Simulation summary

reaction Ir(hfac)(CO)2* + H* → Ir(CO)2* + Hhfac* on Ir(111), Hhfac: hexafluoroacetylacetone (enol), hfac: hexafluoroacetylacetonate by r²SCAN+rVV10//rev-vdW-DF2 (remark: this method puts whole depositions too far uphill) → reaction energy for separately adsorbed reactants and products 0.15 eV
CHCCH2O(ads) on Co(0001) by rev-vdW-DF2 (remark: this method missed its lab check) → reaction energy to form it from the gases CH4, H2O and H2 3.11 eV
a-Si3N4 with 4.3 NH2/nm² and 4.3 NH/nm², bis(cyclopentadienyl)dihydridomolybdenum adsorbed, simulation cell cross-section 1.16 nm² by transition-state theory on ωB97M-V//r²SCAN+rVV10 (remark: not checked against measurements; one patch of a glass that a learned potential made; the slab has a lower form) → kB T² d ln k_des/dT for molecular desorption at 250 °C 0.85 eV, log10 of the rate constant for non-dissociative desorption in s⁻¹ at 150 °C 7.1, log10 of the rate constant for non-dissociative desorption in s⁻¹ at 250 °C 9.1, log10 of the rate constant for non-dissociative desorption in s⁻¹ at 350 °C 10.3, log10 of the rate constant for non-dissociative desorption in s⁻¹ at 450 °C 11.3
amorphous ternary oxide containing gallium and zinc in a mole ratio of 1 to 1, O atom (bonded to 2 Ga and 1 Zn; 3.07 Å from the defect) at interstitial H (charge -1; as H on metal; nearest metals Zn at 1.7 Å, Zn at 1.8 Å, Ga at 2.5 Å, Zn at 3.1 Å and Ga at 3.3 Å) by HSE06 on r²SCAN geometries (remark: such values missed their lab check; a learned potential made the glass; usually not the lowest form at this charge) → ¹⁷O quadrupolar coupling constant C_Q 5.70 MHz
gas-phase ion-pair formation e⁻ + GaH3(py) → GaH2(py)⁺ + H⁻ + e⁻, py: pyridine by PBE0-D3(BJ)//ωB97X-D3(BJ) (remark: not checked against measurements) → 0 K thermochemical threshold energy 7.87 eV
In-Ga-Zn oxide (amorphous, 1:1:2 metal atomic ratio), O atom (bonded to 2 Ga and 1 Zn; 2.75 Å from the defect) at interstitial H (charge -1; as H on metal; nearest metals Ga at 1.6 Å, Zn at 2.1 Å, Ga at 2.6 Å, Zn at 2.7 Å and Ga at 3.1 Å) by DFT (r2SCAN) (remark: such values missed their lab check; a learned potential made the glass; usually not the lowest form at this charge) → ¹⁷O quadrupolar coupling constant C_Q 5.11 MHz, η (EFG) 0.11
a-SiO2 surface, OH coverage 4.1 nm⁻², reaction O-Si(OEt)3* + H2O → O-Si(OH)(OEt)2* + EtOH (co-reactant's ligand exchange; following O-H* + Si(OEt)4 → O-Si(OEt)3* + EtOH; the grafted Si is bonded to one O of the surface), periodic surface cell, 1.45 nm² by HSE06-D3(BJ)//r²SCAN+rVV10 (remark: not checked against measurements; one patch of a glass that a learned potential made) → adsorption energy before reaction (negative if bound) -0.47 eV, reaction energy after desorption of the gaseous product, relative to the separated reactants 0.23 eV, best-site reaction energy including product desorption, from separated reactants to separated products (best of the sites found) 0.09 eV, reaction energy ΔE, separated reactants → adsorbed products (before desorption) -0.03 eV, desorption energy of the volatile product 0.26 eV
clean Si(001) 2×1, reaction SiH2Cl2(g) → SiHCl2* + H* (dissociative adsorption; SiHCl2 goes to the C atom and H to the Si atom) at the two atoms of one dimer (bare Si and bare C), periodic surface cell, 2.36 nm² by transition-state theory on RPBE//r²SCAN+rVV10 (remark: r2SCAN+rVV10 missed its lab check on barriers) → log10 of the rate in s⁻¹ per unoccupied site for gas-phase reactant at 1 Torr crossing the barrier at 400 °C -2.1, log10 of the rate in s⁻¹ per unoccupied site for gas-phase reactant at 1 Torr crossing the barrier at 600 °C -1.3, log10 of the rate in s⁻¹ per unoccupied site for gas-phase reactant at 1 Torr crossing the barrier at 800 °C -0.7, log10 of the rate in s⁻¹ per unoccupied site for gas-phase reactant at 1 Torr crossing the barrier at 1000 °C -0.3
complexation of [SbCl2(OH)(H2O)] by Cl⁻ in water that consumes H⁺ and yields [SbCl3(H2O)] plus H2O by LC-ωPBE-D3(BJ)/SMD//B3LYP-D4 with no outer waters and a literature proton hydration energy (remark: not checked against measurements, and ωB97M-V/SMD's mean absolute error on binding constants is 8.1 log units) → base-10 logarithm of the equilibrium constant at 25 °C 7.4
clean Si(001)-2x1, one subsurface Sn just under the site, reaction AsH3(g) → AsH2* + H* (dissociative adsorption) at the two atoms of one dimer (bare Si and bare Si), periodic surface cell, 2.36 nm² by RPBE//r²SCAN+rVV10 (remark: not checked against measurements; the adsorbed state is at another site) → adsorption energy before reaction (negative if bound) -0.42 eV
In-Ga-Zn oxide (amorphous, 2:2:1 metal atomic ratio), Ga atom (bonded to 4 O; 2.38 Å from the defect) at interstitial H (charge +1; as a hydroxyl; nearest metals Ga at 2.4 Å, In at 2.5 Å, Ga at 2.5 Å, Zn at 2.6 Å and Ga at 2.9 Å) by HSE06 on r²SCAN geometries (remark: such values missed their lab check; a learned potential made the glass) → ⁷¹Ga quadrupole coupling constant (C_Q) -11.6 MHz
the gas-phase dissociation AlFCl → AlCl + F by r²SCAN-D4//ωB97X-D3(BJ) (remark: not checked against measurements) → bond strength (BDE, 0 K) 4.91 eV
gas-phase GaCl2 fragmenting into GaCl and atomic chlorine by r²SCAN-D4//ωB97X-D3(BJ) (remark: not checked against measurements) → bond strength (BDE, 0 K) 2.24 eV
polar orthorhombic (Pca21) ZrO2 with Gd on 6.25% of the cation sites and compensating vacancies on 1.56% of the O sites, (111) film at +1% biaxial strain, one quasi-random Zr30Gd2O63 cell by HSE06 on r²SCAN+rVV10 geometries (remark: not checked against measurements; 4f levels left out) → calculated VBM–CBM gap (counting any defect levels) 5.05 eV
ReOCl3⁺ → Cl⁺ + ReOCl2 in the gas phase by ωB97M-V//ωB97X-D3(BJ) (remark: not checked against measurements) → dissociation energy at 0 K 6.98 eV
Ta((CH3)3CN)(N(CH3)2)3 adsorbed on Si-terminated TaSi2(10-12) by optB88-vdW//rev-vdW-DF2 (remark: the same calculation in rev-vdW-DF2 missed its lab check) → ΔE_ads (negative for stable adsorption) -2.41 eV, E_form using solid Ta and CH4, NH3 and H2 gases as references 4.96 eV